formula; space group; case; functional; remark; result
CoCrFeO4; Imma; Ni substituting for Fe, 1 in 4; r2SCAN; not the ground state; "lattice constant a 5.842 Å; lattice constant b 5.944 Å; lattice constant c 8.375 Å; mean distance from the doped site to its 4 nearest neighbours 1.958 Å; change in volume per atom -0.676 %"
hexagonal aluminum diboride (AlB2); P6/mmm, no. 191; point defect Cr_Al, dopant: Cr, 6.25%; PBEsol; -; "lattice constant a 2.989 Å; lattice constant c 3.240 Å; mean distance from the doped site to its 12 nearest neighbours 2.353 Å; change in volume per atom -1.221 %"
PtNi2Ga; I-4m2; -; r2SCAN; -; "lattice constant a 3.752 Å; lattice constant c 7.079 Å; density 12.74 g/cm³; mean distance to the nearest neighbour 2.579 Å; shortest distance between two atoms 2.579 Å"
PtBr2I2; Cmmm; Te substituting for I, 1 in 10; HSE06+D3; -; "lattice constant a 8.338 Å; lattice constant b 9.219 Å; lattice constant c 3.962 Å; mean distance from the doped site to its 2 nearest neighbours 2.617 Å; change in volume per atom 0.209 %"
Tl5Cl3Br2; C2/m; -; HSE06; -; "lattice constant a 16.62 Å; lattice constant b 4.557 Å; lattice constant c 11.91 Å; density 5.876 g/cm³; mean distance to the nearest neighbour 3.154 Å; β of the conventional cell 126.2 °"
rhombohedral Ta4Mo3; R-3m, no. 166; -; r2SCAN; -; "lattice constant a 4.552 Å; lattice constant c 19.77 Å; density 14.21 g/cm³; mean distance to the nearest neighbour 2.747 Å; shortest distance between two atoms 2.732 Å"
PtAg2Cu3; Cm; Pd substituting for Pt, 1 in 9; r2SCAN; -; "lattice constant a 4.729 Å; lattice constant b 2.729 Å; lattice constant c 13.28 Å; mean distance from the doped site to its 12 nearest neighbours 2.756 Å; change in volume per atom -0.041 %"
Hf5ZrTi2N4; P1; B substituting for N (next to 3 Hf, 2 Ti and 1 Zr), 1 in 12; r2SCAN; -; "lattice constant a 5.272 Å; lattice constant b 6.163 Å; lattice constant c 6.164 Å; mean distance from the doped site to its 6 nearest neighbours 2.283 Å; change in volume per atom 1.195 %"